1. wurtzite GaN (P63mc), Mn on Ga's site next to a vacancy of N, charge 0, spin 5/2, about Cs symmetry, nucleus: Mn with 3 N at 2.06 Å, part of the defect and with the most spin: PBEsol on HSE06 geometries (remark: not checked against measurements) quadrupole coupling eQVzz/h of ⁵⁵Mn 54.7 MHz